Calculated properties

[RPBE] a single Cu adatom on Al(111) with Cu in a quarter of its top layer (remark: not checked against measurements; the adatom is partly embedded, or the surface buckles under it; the added element's arrangement is assumed): hopping diffusion barrier in the easiest direction = 0.539 eV, barrier for exchange with a surface atom = 0.339 eV